{"compound": "SrScZn4", "space_group": "P6/mmm", "method": "r2SCAN", "principal EFG component Vzz at the Sr site [×10²¹ V/m²]": -6.26, "η of the EFG at Sr": 0.00, "Sr NQCC (absolute value) [MHz]": 46.2, "position of the highest-frequency peak in the strontium NQR spectrum [MHz]": 7.70, "principal EFG component Vzz at the Sc site [×10²¹ V/m²]": 0.96, "η of the EFG at Sc": 0.00}
{"compound": "LiCo2TeO6", "space_group": "P1", "method": "r2SCAN+U", "principal EFG component Vzz at the Li site [×10²¹ V/m²]": 0.113, "η of the EFG at Li": 0.42, "Li NQCC (absolute value) [MHz]": 0.109, "position of the highest-frequency peak in the lithium NQR spectrum [MHz]": 0.056, "principal EFG component Vzz at the Te site [×10²¹ V/m²]": 2.43, "η of the EFG at Te": 0.99}
{"compound": "C16H13BrO", "space_group": "P-1", "method": "r2SCAN+rVV10", "principal EFG component Vzz at the O site [×10²¹ V/m²]": -17.2, "η of the EFG at O": 0.14, "O NQCC (absolute value) [MHz]": 10.7, "position of the highest-frequency peak in the oxygen NQR spectrum [MHz]": 3.19, "principal EFG component Vzz at the Br site [×10²¹ V/m²]": 72.3, "η of the EFG at Br": 0.12}
{"compound": "WPd6Pt2", "space_group": "C2/m", "method": "r2SCAN", "principal EFG component Vzz at the W site [×10²¹ V/m²]": 6.33, "η of the EFG at W": 0.40}
{"compound": "Mn3Fe", "space_group": "Immm", "method": "r2SCAN", "principal EFG component Vzz at the Fe site [×10²¹ V/m²]": -1.98, "η of the EFG at Fe": 0.38}
{"compound": "CaLaPd2Pt6B2", "space_group": "P6/mmm", "method": "r2SCAN", "principal EFG component Vzz at the Ca site [×10²¹ V/m²]": 2.14, "η of the EFG at Ca": 0.00, "Ca NQCC (absolute value) [MHz]": 2.11, "position of the highest-frequency peak in the calcium NQR spectrum [MHz]": 0.452, "principal EFG component Vzz at the La site [×10²¹ V/m²]": 11.1, "η of the EFG at La": 0.00}
{"compound": "PrCr2Si2C", "space_group": "P4/mmm", "method": "r2SCAN", "principal EFG component Vzz at the C site [×10²¹ V/m²]": 2.56, "η of the EFG at C": 0.00}
{"compound": "CaMg14Sb", "space_group": "Amm2", "method": "r2SCAN", "principal EFG component Vzz at the Ca site [×10²¹ V/m²]": 0.68, "η of the EFG at Ca": 0.18, "Ca NQCC (absolute value) [MHz]": 0.670, "position of the highest-frequency peak in the calcium NQR spectrum [MHz]": 0.143, "principal EFG component Vzz at the Sb site [×10²¹ V/m²]": -17.7, "η of the EFG at Sb": 0.82}
{"compound": "Sc8P3OS3", "space_group": "R-3m", "method": "r2SCAN", "principal EFG component Vzz at the S site [×10²¹ V/m²]": 1.53, "η of the EFG at S": 0.00, "S NQCC (absolute value) [MHz]": 2.56, "position of the highest-frequency peak in the sulfur NQR spectrum [MHz]": 1.28}
{"compound": "K2EuMgSb2", "space_group": "Pmc21", "method": "r2SCAN+rVV10", "principal EFG component Vzz at the Eu site [×10²¹ V/m²]": 5.34, "η of the EFG at Eu": 0.12, "Eu NQCC (absolute value) [MHz]": 116, "position of the highest-frequency peak in the europium NQR spectrum [MHz]": 34.9, "principal EFG component Vzz at the Mg site [×10²¹ V/m²]": -0.72, "η of the EFG at Mg": 0.82}
{"compound": "copper(II) diselenite", "space_group": "Pbcn", "method": "r2SCAN+U", "principal EFG component Vzz at the Cu site [×10²¹ V/m²]": 24.1, "η of the EFG at Cu": 0.03, "Cu NQCC (absolute value) [MHz]": 128, "position of the highest-frequency peak in the copper NQR spectrum [MHz]": 64.1, "principal EFG component Vzz at the Se site [×10²¹ V/m²]": -36.8, "η of the EFG at Se": 0.48}
{"compound": "W3B", "space_group": "Cmcm", "method": "r2SCAN", "principal EFG component Vzz at the B site [×10²¹ V/m²]": 0.39, "η of the EFG at B": 0.41, "B NQCC (absolute value) [MHz]": 0.385, "position of the highest-frequency peak in the boron NQR spectrum [MHz]": 0.197}
{"compound": "ZrTiTe", "space_group": "Pnma", "method": "r2SCAN", "principal EFG component Vzz at the Zr site [×10²¹ V/m²]": -4.00, "η of the EFG at Zr": 0.63, "Zr NQCC (absolute value) [MHz]": 17.0, "position of the highest-frequency peak in the zirconium NQR spectrum [MHz]": 4.79, "principal EFG component Vzz at the Ti site [×10²¹ V/m²]": 2.72, "η of the EFG at Ti": 0.91}
{"compound": "C10H18N2O6Zn2", "space_group": "P21/c", "method": "r2SCAN+rVV10", "principal EFG component Vzz at the N site [×10²¹ V/m²]": -7.23, "η of the EFG at N": 0.02, "N NQCC (absolute value) [MHz]": 3.57, "position of the highest-frequency peak in the nitrogen NQR spectrum [MHz]": 2.69, "principal EFG component Vzz at the Zn site [×10²¹ V/m²]": 4.38, "η of the EFG at Zn": 0.58}
{"compound": "C18H14ClF3O2", "space_group": "P21", "method": "r2SCAN+rVV10", "principal EFG component Vzz at the Cl site [×10²¹ V/m²]": 35.2, "η of the EFG at Cl": 0.12, "Cl NQCC (absolute value) [MHz]": 69.5, "position of the highest-frequency peak in the chlorine NQR spectrum [MHz]": 34.8}
{"compound": "Sc3Zn2Sn", "space_group": "Cmmm", "method": "r2SCAN", "principal EFG component Vzz at the Zn site [×10²¹ V/m²]": -1.27, "η of the EFG at Zn": 0.73, "Zn NQCC (absolute value) [MHz]": 3.75, "position of the highest-frequency peak in the zinc NQR spectrum [MHz]": 1.04, "principal EFG component Vzz at the Sn site [×10²¹ V/m²]": 5.90, "η of the EFG at Sn": 0.97}
{"compound": "Ti3Nb2C4", "space_group": "C2/m", "method": "r2SCAN", "principal EFG component Vzz at the Nb site [×10²¹ V/m²]": -8.40, "η of the EFG at Nb": 0.30, "Nb NQCC (absolute value) [MHz]": 65.0, "position of the highest-frequency peak in the niobium NQR spectrum [MHz]": 10.8}
{"compound": "Fr2NaBi", "space_group": "P63/mmc", "method": "r2SCAN+rVV10", "principal EFG component Vzz at the Bi site [×10²¹ V/m²]": -2.76, "η of the EFG at Bi": 0.00, "Bi NQCC (absolute value) [MHz]": 28.2, "position of the highest-frequency peak in the bismuth NQR spectrum [MHz]": 4.70}
{"compound": "Sc6NS5", "space_group": "C2/m", "method": "r2SCAN", "principal EFG component Vzz at the N site [×10²¹ V/m²]": 0.13, "η of the EFG at N": 0.31, "N NQCC (absolute value) [MHz]": 0.065, "position of the highest-frequency peak in the nitrogen NQR spectrum [MHz]": 0.054}
{"compound": "Gd3ONSe2", "space_group": "C2/m", "method": "r2SCAN", "principal EFG component Vzz at the O site [×10²¹ V/m²]": -1.60, "η of the EFG at O": 0.71, "O NQCC (absolute value) [MHz]": 0.992, "position of the highest-frequency peak in the oxygen NQR spectrum [MHz]": 0.275, "principal EFG component Vzz at the N site [×10²¹ V/m²]": -1.65, "η of the EFG at N": 0.09}
{"compound": "YAu2Zn", "space_group": "Pnma", "method": "r2SCAN", "principal EFG component Vzz at the Y site [×10²¹ V/m²]": 5.42, "η of the EFG at Y": 0.34, "principal EFG component Vzz at the Zn site [×10²¹ V/m²]": -3.22, "η of the EFG at Zn": 0.49, "Zn NQCC (absolute value) [MHz]": 9.49, "position of the highest-frequency peak in the zinc NQR spectrum [MHz]": 2.73}
{"compound": "Sr4Ca3Mg", "space_group": "P4/mmm", "method": "r2SCAN", "principal EFG component Vzz at the Mg site [×10²¹ V/m²]": 0.06, "η of the EFG at Mg": 0.00, "Mg NQCC (absolute value) [MHz]": 0.291, "position of the highest-frequency peak in the magnesium NQR spectrum [MHz]": 0.087}
{"compound": "Mg14FeAlO16", "space_group": "Pmmm", "method": "r2SCAN+U", "principal EFG component Vzz at the Fe site [×10²¹ V/m²]": -8.25, "η of the EFG at Fe": 0.55, "principal EFG component Vzz at the Al site [×10²¹ V/m²]": -4.35, "η of the EFG at Al": 0.62, "Al NQCC (absolute value) [MHz]": 15.4, "position of the highest-frequency peak in the aluminum NQR spectrum [MHz]": 4.35}
{"compound": "γ-manganese monosulfide", "method": "r2SCAN", "principal EFG component Vzz at the Mn site [×10²¹ V/m²]": 0.074, "η of the EFG at Mn": 0.84, "Mn NQCC (absolute value) [MHz]": 0.591, "position of the highest-frequency peak in the manganese NQR spectrum [MHz]": 0.160, "principal EFG component Vzz at the S site [×10²¹ V/m²]": 0.12, "η of the EFG at S": 0.48}